DFT results

- PdPbCl6 [R-3m, rhombohedral]: DFT (LDA) average electron effective mass 0.33 m0
- Cs2CuAgPo2 [P-4m2]: DFT (r2SCAN) (remark: doubtful: the cell and its end members may not have kept one structure) mixing energy relative to CsAgPo and CsCuPo in the P4/nmm structure 19.91 meV/atom
- AgSbSe [Pnma]: DFT-PBEsol heat of formation -0.04 eV atom⁻¹
- BaSr2Al3Sn3H3 [R3, rhombohedral]: MACE-MPA-0 (machine-learned potential) lowest q = 0 optical phonon frequency ν_opt (minus sign if imaginary) 74.15 cm^-1
- Gd3ZrO [P-4m2], -4.5% uniaxial strain along [001]: DFT-PBEsol mean ε_trans 1.620 %
- Pd8Zn [I4/mmm]: DFT-PBEsol calculated VBM–CBM gap 0.00 eV
- Ba2NbS2Se2 [I4/mmm, tetragonal]: hybrid DFT (HSE06) lowest q = 0 optical phonon frequency ν_opt (minus sign if imaginary) 60.02 cm^-1
- Sr2ZnI6 [C2/m, monoclinic]: rVV10 calculated min. direct gap 1.821 eV
- PbAgBi [P63mc]: SCAN density of states N(E) averaged over approximately EF ± 0.2 eV 0.259 states/eV per atom
- V5Pb [Cmmm]: SCAN+rVV10 density of states N(E) averaged over approximately EF ± 0.2 eV 0.855 states/eV per atom
- Ba3SrTa2O9 [P-3m1, trigonal], -2% biaxial strain in the (0001) plane: EV93 average electronic part of the relative permittivity 4.215, mean long-wavelength refractive index 2.053, double refraction (ne − no) -0.071
- Ga3AlBN5 [R3m]: DFT-PBEsol average electron effective mass 0.26 m0
- Au5Sn [R32], at 15 GPa: PET-OMAD-S (machine-learned potential) lowest q = 0 optical phonon frequency ν_opt (minus sign if imaginary) 50.83 cm^-1
- TiSnTe6 [Pm, monoclinic]: rev-vdW-DF2 volume 30.8 Å3/atom
- chromium diarsenide (CrAs2) [C2/m, monoclinic], +4.5% uniaxial strain along [001], other dimensions held: DFT (r2SCAN) (remark: without LO-TO splitting) top zone-centre optical mode 338 cm^-1
- potassium nitrite (KNO2) [C2, monoclinic]: hybrid DFT (HSE06) (remark: doubtful) directional harmonic mean hole mass ⟨1/mh*⟩⁻¹ 5.938 m0